r2SCAN+rVV10 predicts that the reaction OH* + NH3 → NH2* + H2O (surface group's replacement) on (101) face of α-cristobalite (SiO$_{2}$) bearing 4.9 single silanols (≡Si–OH) per square nanometre (lateral cell size 1.63 nm²) has an E$_{HOMO}$ (slab, vs. vacuum, after reaction, any gas product removed) of -7.40 eV, a slab LUMO energy relative to vacuum after the reaction step (any gaseous product removed) of -1.38 eV and an outward dipole moment change Δμ per cell after the reaction step, relative to the surface before it, excluding any gas-phase product of 0.23 e Å.